DFT results

- ligand-exchange intermediate for WBr5(g) + BH3(g) → WHBr4(g) + BH2Br(g), doublet, with both the old and the new bonds: ωB97X-D3(BJ) W–Br separation for the bond that undergoes scission in the reaction 2.56 Å, tungsten-bromine bond order from Mayer analysis for the bond that the reaction breaks 0.61, B–H separation for the bond that undergoes scission in the reaction 1.30 Å, boron-hydrogen bond order from Mayer analysis for the bond that the reaction breaks 0.51, r_W–H (bond formed during the reaction) 1.88 Å, MBO of the W–H bond that forms in the reaction 0.39
- gaseous WBr2, name: tungsten dibromide: ωB97X-D3(BJ) centre-to-ligand W–Br distance 2.407 Å, bromine–tungsten–bromine angle 141 degrees
- gaseous WBr6: PBE0-D3(BJ) W-Br bond length (central atom to ligand) 2.445 Å, intrinsic atomic orbital charge on the central W 1.11 e, q_Bader(W), central atom 2.21 e
- gaseous WO2Br: PBE0-D3(BJ) W-Br bond length (central atom to ligand) 2.405 Å, W-O bond length (central atom to ligand) 1.692 Å, IAO charge on the central W 1.46 e, net Bader charge on the W center 2.27 e
- gaseous WBr, name: tungsten monobromide: ωB97X-D3(BJ) W–Br distance 2.418 Å
- WBr4 + HBr abstraction channel of the gas-phase H + WBr5 reaction: ωB97X-D3(BJ) reacting W-Br bond length in reactant 1 2.39 Å, MBO of the reacting W–Br bond in reactant 1 1.20, q(W) (Hirshfeld, reactant 1) 0.39 e
- gaseous WBr⁻, quintet, anion of: tungsten monobromide: ωB97X-D3(BJ) (remark: a ground state's spin is unsure) W–Br distance 2.515 Å